Computed values

## hafnium disilicide (HfSi2) in Cmcm, C49 (axes c < a < b), relaxed uniaxial tension in the [001] direction
r2SCAN results
remark: past the first instability in r2SCAN
lateral strain ε_lat normal to the plane containing the load axis and [100] at 12.5% longitudinal tensile strain: -3.3 %
lateral strain ε_lat normal to the plane containing the load axis and [100] at 15% longitudinal tensile strain: -3.7 %
lateral strain ε_lat normal to the plane containing the load axis and [100] at 17.5% longitudinal tensile strain: -4.0 %
lateral strain ε_lat normal to the plane containing the load axis and [100] at 20% longitudinal tensile strain: -4.2 %
lateral strain ε_lat normal to the plane containing the load axis and [100] at 22.5% longitudinal tensile strain: -4.5 %
lateral strain ε_lat normal to the plane containing the load axis and [100] at 25% longitudinal tensile strain: -4.8 %

## copper (Cu) in Fm-3m, ordered Mg-for-Cu substitution (1 per 16 Cu sites), charge-neutral Cu15Mg supercell (Im-3m) under uniaxial tensile stress along [110]
r2SCAN results
lateral strain ε_lat normal to the plane containing the load axis and [001] at 8.1% longitudinal tensile strain: 2.2 %
lateral strain ε_lat normal to the plane containing the load axis and [001] at 8.8% longitudinal tensile strain: 2.5 %
lateral strain ε_lat normal to the plane containing the load axis and [001] at 10% longitudinal tensile strain: 3.5 %

## RuSi in Pm-3m, in tension along [221], other stresses relaxed
r2SCAN results
remark: past the first instability in r2SCAN
lateral strain ε_lat normal to the plane containing the load axis and [1-10] at 22.5% longitudinal tensile strain: -4.9 %
lateral strain ε_lat normal to the plane containing the load axis and [1-10] at 25% longitudinal tensile strain: -5.4 %
lateral strain ε_lat normal to the plane containing the load axis and [1-10] at 27.5% longitudinal tensile strain: -6.0 %
lateral strain ε_lat normal to the plane containing the load axis and [1-10] at 30% longitudinal tensile strain: -6.5 %

## molybdenum (Mo) in Im-3m, ordered Zr-for-Mo substitution (1 per 16 Mo sites), uncharged Mo15Zr ordered cell, symmetry Pm-3m, pulled along [100] under uniaxial stress
r2SCAN results
lateral strain ε_lat normal to the plane containing the load axis and [010] at 1% longitudinal tensile strain: -0.3 %
lateral strain ε_lat normal to the plane containing the load axis and [010] at 2.5% longitudinal tensile strain: -0.6 %
lateral strain ε_lat normal to the plane containing the load axis and [010] at 5% longitudinal tensile strain: -1.2 %
lateral strain ε_lat normal to the plane containing the load axis and [010] at 7.5% longitudinal tensile strain: -1.8 %
lateral strain ε_lat normal to the plane containing the load axis and [010] at 10% longitudinal tensile strain: -2.5 %
lateral strain ε_lat normal to the plane containing the load axis and [010] at 11.2% longitudinal tensile strain: -2.8 %

## ZrN in Fm-3m, under a constant hydrostatic tension of 2 GPa, in tension along [111], other stresses relaxed, stress and strain counted from the hydrostatic state
r2SCAN results
remark: past the first instability in r2SCAN
lateral strain ε_lat normal to the plane containing the load axis and [1-10] at 20% longitudinal tensile strain: -3.6 %
lateral strain ε_lat normal to the plane containing the load axis and [1-10] at 22.5% longitudinal tensile strain: -3.7 %
lateral strain ε_lat normal to the plane containing the load axis and [1-10] at 25% longitudinal tensile strain: -3.8 %
lateral strain ε_lat normal to the plane containing the load axis and [1-10] at 27.5% longitudinal tensile strain: -3.9 %
lateral strain ε_lat normal to the plane containing the load axis and [1-10] at 30% longitudinal tensile strain: -4.0 %
lateral strain ε_lat normal to the plane containing the load axis and [1-10] at 32.5% longitudinal tensile strain: -4.0 %

## beryllium selenide (BeSe) in F-43m, under uniaxial tension along [110], all other stress components relaxed
r2SCAN results
[001] lateral strain at a longitudinal tensile strain of 1%: -0.4 %
[001] lateral strain at a longitudinal tensile strain of 2.5%: -1.0 %
[001] lateral strain at a longitudinal tensile strain of 5%: -2.0 %
[001] lateral strain at a longitudinal tensile strain of 7.5%: -3.0 %
[001] lateral strain at a longitudinal tensile strain of 10%: -4.1 %
[001] lateral strain at a longitudinal tensile strain of 12.5%: -5.2 %

## BAs in F-43m, under a constant hydrostatic pressure of 8 GPa, in tension along [100], other stresses relaxed, stress and strain counted from the hydrostatic state
r2SCAN results
[010] lateral strain at a longitudinal tensile strain of 1%: -0.2 %
[010] lateral strain at a longitudinal tensile strain of 2.5%: -0.5 %
[010] lateral strain at a longitudinal tensile strain of 5%: -0.9 %
[010] lateral strain at a longitudinal tensile strain of 7.5%: -1.3 %
[010] lateral strain at a longitudinal tensile strain of 10%: -1.6 %
[010] lateral strain at a longitudinal tensile strain of 12.5%: -1.8 %

## cobalt (Co) in P6_3/mmc, uniaxial tension along [0001] superimposed on a constant hydrostatic pressure of 8 GPa, other stress components relaxed, stress and strain relative to the hydrostatic state
PBEsol results
remark: past the first instability in PBEsol
lateral strain ε_lat normal to the plane containing the load axis and [2-1-10] at 27.5% longitudinal tensile strain: -3.5 %
lateral strain ε_lat normal to the plane containing the load axis and [2-1-10] at 30% longitudinal tensile strain: -3.7 %
lateral strain ε_lat normal to the plane containing the load axis and [2-1-10] at 32.5% longitudinal tensile strain: -3.9 %
lateral strain ε_lat normal to the plane containing the load axis and [2-1-10] at 35% longitudinal tensile strain: -4.0 %
lateral strain ε_lat normal to the plane containing the load axis and [2-1-10] at 37.5% longitudinal tensile strain: -4.1 %

## TiN in Fm-3m, ordered alloy with S on 1 of 8 N sites, neutral Ti8N7S cell of symmetry Fm-3m, in tension along [100], other stresses relaxed
r2SCAN results
lateral strain ε_lat normal to the plane containing the load axis and [010] at 15% longitudinal tensile strain: -2.2 %
lateral strain ε_lat normal to the plane containing the load axis and [010] at 17.5% longitudinal tensile strain: -2.5 %
lateral strain ε_lat normal to the plane containing the load axis and [010] at 20% longitudinal tensile strain: -2.8 %

## scandium trialuminide (Al3Sc) in Pm-3m, L1₂ structure, uniaxial-stress compression along [110]
r2SCAN results
transverse strain ε⊥ orthogonal to [001] and the load under an applied compressive strain of 12%: 1.9 %
transverse strain ε⊥ orthogonal to [001] and the load under an applied compressive strain of 14%: 2.5 %
transverse strain ε⊥ orthogonal to [001] and the load under an applied compressive strain of 16%: 2.7 %

## CoFe in Pm-3m, in tension along [110], other stresses relaxed
PBEsol results
[001] lateral strain at a longitudinal tensile strain of 1%: -0.6 %
[001] lateral strain at a longitudinal tensile strain of 2.5%: -1.5 %
[001] lateral strain at a longitudinal tensile strain of 5%: -2.8 %
[001] lateral strain at a longitudinal tensile strain of 7.5%: -3.9 %
[001] lateral strain at a longitudinal tensile strain of 10%: -4.8 %
[001] lateral strain at a longitudinal tensile strain of 12.5%: -5.5 %

## ruthenium (Ru) in P6_3/mmc, ordered S-for-Ru substitution (1 per 16 Ru sites), neutral Ru15S cell of symmetry Pm, in tension along [0001], other stresses relaxed
r2SCAN results
remark: the cell distorts with no load, and only one orientation of that was followed
[2-1-10] lateral strain at a longitudinal tensile strain of 10%: -1.9 %
[2-1-10] lateral strain at a longitudinal tensile strain of 12.5%: -3.3 %

## cobalt disilicide (CoSi2) in Fm-3m, fluorite lattice, pulled along [211], free to deform laterally and in shear
r2SCAN results
remark: past the first instability in r2SCAN
lateral strain ε_lat normal to the plane containing the load axis and [01-1] at 10% longitudinal tensile strain: 0.1 %
lateral strain ε_lat normal to the plane containing the load axis and [01-1] at 11.2% longitudinal tensile strain: 0.3 %
lateral strain ε_lat normal to the plane containing the load axis and [01-1] at 11.9% longitudinal tensile strain: 0.2 %
lateral strain ε_lat normal to the plane containing the load axis and [01-1] at 12.5% longitudinal tensile strain: 0.1 %
lateral strain ε_lat normal to the plane containing the load axis and [01-1] at 13.8% longitudinal tensile strain: 0.1 %
lateral strain ε_lat normal to the plane containing the load axis and [01-1] at 15% longitudinal tensile strain: 0.0 %

## indium arsenide (InAs) in F-43m, under uniaxial tension along [221], all other stress components relaxed
r2SCAN results
[1-10] lateral strain at a longitudinal tensile strain of 1%: -0.1 %
[1-10] lateral strain at a longitudinal tensile strain of 2.5%: -0.2 %
[1-10] lateral strain at a longitudinal tensile strain of 5%: -0.3 %
[1-10] lateral strain at a longitudinal tensile strain of 7.5%: -0.3 %
[1-10] lateral strain at a longitudinal tensile strain of 10%: -0.4 %
[1-10] lateral strain at a longitudinal tensile strain of 12.5%: -0.3 %

## silica (SiO2) in P4_12_12, α-cristobalite, uniaxial tension along [100], other stresses relaxed
r2SCAN results
lateral strain ε_lat normal to the plane containing the load axis and [010] at 38.8% longitudinal tensile strain: -20.0 %
lateral strain ε_lat normal to the plane containing the load axis and [010] at 39.4% longitudinal tensile strain: -19.8 %
lateral strain ε_lat normal to the plane containing the load axis and [010] at 40% longitudinal tensile strain: -19.6 %
lateral strain ε_lat normal to the plane containing the load axis and [010] at 40.6% longitudinal tensile strain: -19.2 %
lateral strain ε_lat normal to the plane containing the load axis and [010] at 41.2% longitudinal tensile strain: -18.9 %
lateral strain ε_lat normal to the plane containing the load axis and [010] at 42.5% longitudinal tensile strain: -18.2 %

## cadmium telluride (CdTe) in F-43m, under uniaxial compression along [110], all other stress components relaxed
r2SCAN results
transverse strain along [001] at 0.8% compressive strain: 0.5 %
transverse strain along [001] at 2% compressive strain: 1.3 %
transverse strain along [001] at 4% compressive strain: 2.6 %
transverse strain along [001] at 6% compressive strain: 3.8 %
transverse strain along [001] at 8% compressive strain: 4.9 %
transverse strain along [001] at 10% compressive strain: 6.0 %

## BN in P63mc, wurtzite structure, in tension along [2-1-10], other stresses relaxed
r2SCAN results
remark: past the first instability in r2SCAN
lateral strain ε_lat normal to the plane containing the load axis and [0001] at 17.5% longitudinal tensile strain: -2.1 %
lateral strain ε_lat normal to the plane containing the load axis and [0001] at 20% longitudinal tensile strain: -2.3 %
lateral strain ε_lat normal to the plane containing the load axis and [0001] at 22.5% longitudinal tensile strain: -2.5 %
lateral strain ε_lat normal to the plane containing the load axis and [0001] at 25% longitudinal tensile strain: -2.7 %
lateral strain ε_lat normal to the plane containing the load axis and [0001] at 27.5% longitudinal tensile strain: -2.9 %

## ceria (CeO2) in Fm-3m, fluorite lattice, pulled along [100], free to deform laterally and in shear
r2SCAN results
remark: run without spin, though a magnetic state lies lower at the highest stress; past the first instability in r2SCAN
[010] lateral strain at a longitudinal tensile strain of 22.5%: -3.2 %
[010] lateral strain at a longitudinal tensile strain of 25%: -3.3 %
[010] lateral strain at a longitudinal tensile strain of 27.5%: -3.4 %
[010] lateral strain at a longitudinal tensile strain of 30%: -3.4 %
[010] lateral strain at a longitudinal tensile strain of 32.5%: -3.4 %
[010] lateral strain at a longitudinal tensile strain of 35%: -3.4 %

## niobium trialuminide (NbAl3) in I4/mmm, D022 structure, uniaxial tension along [100] at a constant hydrostatic pressure of 8 GPa, all other stress components relaxed, stress and strain measured from the hydrostatic state
r2SCAN results
remark: past the first instability in r2SCAN
lateral strain ε_lat normal to the plane containing the load axis and [010] at 15% longitudinal tensile strain: -0.1 %
lateral strain ε_lat normal to the plane containing the load axis and [010] at 16.2% longitudinal tensile strain: 0.3 %
lateral strain ε_lat normal to the plane containing the load axis and [010] at 17.5% longitudinal tensile strain: 5.7 %

## rhodium aluminide (RhAl) in Pm-3m, under uniaxial tension along [100], all other stress components relaxed
r2SCAN results
remark: past the first instability in r2SCAN
[010] lateral strain at a longitudinal tensile strain of 27.5%: -7.5 %
[010] lateral strain at a longitudinal tensile strain of 30%: -8.0 %
[010] lateral strain at a longitudinal tensile strain of 32.5%: -8.5 %
[010] lateral strain at a longitudinal tensile strain of 35%: -8.8 %
[010] lateral strain at a longitudinal tensile strain of 37.5%: -9.2 %
[010] lateral strain at a longitudinal tensile strain of 40%: -9.5 %

## rhenium (Re) in P6_3/mmc, under uniaxial tension along [0001], all other stress components relaxed
r2SCAN results
remark: in r2SCAN the structure is unstable, or nearly so, even before it's strained
lateral strain ε_lat normal to the plane containing the load axis and [2-1-10] at 1% longitudinal tensile strain: -0.2 %
lateral strain ε_lat normal to the plane containing the load axis and [2-1-10] at 2.5% longitudinal tensile strain: -0.5 %
lateral strain ε_lat normal to the plane containing the load axis and [2-1-10] at 5% longitudinal tensile strain: -1.0 %
lateral strain ε_lat normal to the plane containing the load axis and [2-1-10] at 7.5% longitudinal tensile strain: -1.4 %
lateral strain ε_lat normal to the plane containing the load axis and [2-1-10] at 10% longitudinal tensile strain: -1.8 %
lateral strain ε_lat normal to the plane containing the load axis and [2-1-10] at 12.5% longitudinal tensile strain: -2.2 %

## HfC in Fm-3m, in tension along [111], other stresses relaxed
r2SCAN results
remark: past the first instability in r2SCAN
[1-10] lateral strain at a longitudinal tensile strain of 32.5%: -4.0 %
[1-10] lateral strain at a longitudinal tensile strain of 35%: -4.3 %
[1-10] lateral strain at a longitudinal tensile strain of 37.5%: -4.7 %
[1-10] lateral strain at a longitudinal tensile strain of 40%: -5.1 %

## GaN in F-43m, in tension along [110], other stresses relaxed
r2SCAN results
[001] lateral strain at a longitudinal tensile strain of 30%: -20.7 %
[001] lateral strain at a longitudinal tensile strain of 32.5%: -24.6 %

## potassium tantalate (KTaO3) in Pm-3m, cubic perovskite, [100] uniaxial-stress tensile loading, transverse and shear stresses relaxed
r2SCAN results
remark: past the first instability in r2SCAN
lateral strain ε_lat normal to the plane containing the load axis and [010] at 15% longitudinal tensile strain: -1.7 %
lateral strain ε_lat normal to the plane containing the load axis and [010] at 17.5% longitudinal tensile strain: -1.9 %
lateral strain ε_lat normal to the plane containing the load axis and [010] at 20% longitudinal tensile strain: -2.1 %
lateral strain ε_lat normal to the plane containing the load axis and [010] at 22.5% longitudinal tensile strain: -2.2 %
lateral strain ε_lat normal to the plane containing the load axis and [010] at 25% longitudinal tensile strain: -2.4 %
lateral strain ε_lat normal to the plane containing the load axis and [010] at 27.5% longitudinal tensile strain: -2.5 %